Calculated properties

[r2SCAN meta-GGA] LaVON (space group P4/nmm, no. 129): VLT (10 nm film) = 58 %
[r2SCAN meta-GGA] CuTe (space group C2/m): VLT (10 nm film) = 55 %
[r2SCAN meta-GGA] Hg3PF6 (space group P-31m, no. 162): VLT (10 nm film) = 76 %
[r²SCAN+rVV10] Sr2Ag4Sb3As (space group P-4m2, no. 115): VLT (10 nm film) = 43 %
[r²SCAN+rVV10] NbTeSe4 (space group C2/c, no. 15): VLT (10 nm film) = 33 %
[r²SCAN+rVV10] LaSbOTe2 (space group P4/nmm, no. 129): VLT (10 nm film) = 41 %
[r²SCAN+rVV10] Ba2IrSbN (space group P4/mmm): VLT (10 nm film) = 51 %
[r²SCAN+rVV10] YBiS (space group P4/nmm, no. 129): VLT (10 nm film) = 61 %